First-principles data

1. Co2Pd5Pt4 (P2/m, #10): DFT (r2SCAN) EFG Vzz (Co) 0.40 ×10²¹ V/m², (Vxx − Vyy)/Vzz at the Co site 0.25, magnitude of the Co quadrupole coupling constant 4.11 MHz, highest Co NQR frequency 0.875 MHz
2. Ba3AlP3 (Cmce, #64): r2SCAN+rVV10 elastic stiffness C11 82.7 GPa, elastic stiffness C12 28.8 GPa, elastic stiffness C13 20.0 GPa, elastic stiffness C22 76.1 GPa, elastic stiffness C23 30.1 GPa, elastic stiffness C33 88.7 GPa